Calculated properties

Crystal	System	Theory	Remark	Result
amorphous phase of In-Ga-Zn-O with 1:3:2 cation stoichiometry	O atom (bonded to 1 Ga and 2 Zn; 3.90 Å from the defect) at an O vacancy holding one H (charge -1; as H on metal; the missing O was bonded to 1 In and 3 Ga; nearest metals Ga at 1.8 Å, Ga at 2.2 Å, In at 2.2 Å, Ga at 2.4 Å and Ga at 3.0 Å)	LAK on r²SCAN geometries	such values missed their lab check; a learned potential made the glass; metals trap two of the electrons, and in HSE06 such forms are almost never as stable as charge +1; includes a lasting rearrangement of the glass	nuclear quadrupole coupling constant C_Q of ¹⁷O 5.26 MHz
InGaZnO₄ in a low-density amorphous state at 5.24 g/cm³	O atom (bonded to 1 Ga and 2 Zn at 1.81 to 1.93 Å), quenched, defect-free, sample ID 6	r2SCAN	such values missed their lab check; a learned potential made the glass	nuclear quadrupole coupling constant C_Q of ¹⁷O 4.82 MHz; EFG tensor asymmetry 0.49
a-InGaO (In:Ga = 3:1)	O atom (bonded to 3 In and 1 Ga; 3.37 Å from the defect) at interstitial H (charge -1; as a hydroxyl; nearest metals In at 2.5 Å, In at 2.5 Å, In at 2.8 Å, In at 3.0 Å and In at 3.1 Å)	r2SCAN	such values missed their lab check; a learned potential made the glass; it may ionize in a larger cell; metals trap two of the electrons, and in HSE06 such forms are almost never as stable as charge +1; includes a lasting rearrangement of the glass	nuclear quadrupole coupling constant C_Q of ¹⁷O -3.92 MHz; EFG tensor asymmetry 0.44
amorphous In-Zn oxide (In:Zn = 1:2)	O atom (bonded to 2 In and 2 Zn; 2.90 Å from the defect) at an O vacancy holding two H (charge 0; as two H on metals; the missing O was bonded to 4 In; nearest metals In at 2.3 Å, In at 2.6 Å, In at 2.6 Å, In at 2.8 Å and Zn at 3.0 Å)	LAK on r²SCAN geometries	such values missed their lab check; a learned potential made the glass	nuclear quadrupole coupling constant C_Q of ¹⁷O -1.87 MHz